neodymium-doped GaN, hexagonal BN-like polymorph with planarity enforced, 25% cation-site doping, stress-free, one quasi-random Ga36Nd12N48 cell / r2SCAN+rVV10 (remark: not checked against measurements) / lattice constant a 3.495 Å / lattice constant c 5.019 Å
N on O's site near the interface of amorphous Al2O3 on β-Ga2O3(-201), 3.3 Å into the β-Ga2O3 from interface 1 / HISS (remark: one site in one model; a metastable level in HSE06; includes a wider rearrangement of the stack; an unsure charge correction; the same calculation in HSE06 missed its lab check) / transition level above valence band of β-Ga2O3 (+5/+4) 1.65 eV